Computed values

We ran r2SCAN on Cd4PbTe5 (R3m) and found that its theoretical lowest direct bandgap is 1.292 eV.
We ran PBEsol on L12 VPd3 (+2.25% strain along [111], no Poisson relaxation) (remark: not the ground state) and found that its magnetization M is 0.3 μB/atom.